Calculated properties

TiRuGe (space group #62) was studied in SOGGA, where its DOS near EF (about ±0.4 eV) equals 0.596 states/eV per atom. Within r2SCAN meta-GGA, YNp3H8 (space group #221) (remark: doubtful: the cells may be in different spin or electronic states, so their differences needn't come from the stated change) is found to have a DOS near EF (about ±0.4 eV) of 0.493 states/eV per atom, a spin polarization near the Fermi level of 46.39 %, a largest atomic spin magnetic moment of 3.363 μ_B and a mixing energy relative to NpH2 and YH2 in the Fm-3m structure of -38.27 meV/atom. ScNi2Cu4 (space group I4/mmm) was studied in DFT-LDA, where its DOS near EF (about ±0.4 eV) equals 0.675 states/eV per atom. Within HSE06 hybrid DFT, a neutral copper vacancy (site 1 of 2) in TiCu3S4 (space group #121) (simulation box of 32 atoms) is found to have a DOS near EF (about ±0.4 eV) of 0.603 states/eV per atom. Within HISS, a neutral zinc-on-copper antisite defect (site 1 of 2) in PtCu6Zn (space group #123) (simulation box of 32 atoms) is found to have a DOS near EF (about ±0.4 eV) of 0.203 states/eV per atom. Within HSE06 hybrid DFT, Ba2PtGa (space group #160) is found to have a DOS near EF (about ±0.4 eV) of 0.761 states/eV per atom. Mg4La5Ag (space group #123) was studied in r2SCAN meta-GGA, where its DOS near EF (about ±0.4 eV) equals 0.993 states/eV per atom. MnCoFe6Ni16 (space group #65) was studied in r2SCAN meta-GGA, where its DOS near EF (about ±0.4 eV) equals 0.658 states/eV per atom, its spin polarization near the Fermi level equals -58.00 %, its largest atomic spin magnetic moment equals 3.528 μ_B and its mixing energy relative to MnFe3Ni8 and CoFe3Ni8 in the Fmmm structure equals 1.899 meV/atom. Within HSE06 hybrid DFT, substitutional cadmium on the aluminum site in Ti2TaAlC2 (space group #164) (Cd doping level: 25%) is found to have a DOS near EF (about ±0.4 eV) of 0.301 states/eV per atom. Within MS-B86bl, substitutional scandium on the titanium site in TiFe4Au (space group #216) (substituted fraction x = 1/4) (remark: doubtful) is found to have a DOS near EF (about ±0.4 eV) of 0.769 states/eV per atom, a spin polarization near the Fermi level of -47.34 %, a total spin moment ms of the cell of 35.33 μ_B and a largest atomic spin magnetic moment of 2.480 μ_B. Within r2SCAN meta-GGA, substitutional yttrium on the lanthanum site (next to 6 Te) in ordered LaTe0.75S0.25 (space group #166) (substituted fraction x = 1/16) is found to have a DOS near EF (about ±0.4 eV) of 0.609 states/eV per atom. TiMoS2Te2 (space group #187) was studied in HSE06 hybrid DFT, where its DOS near EF (about ±0.4 eV) equals 0.357 states/eV per atom.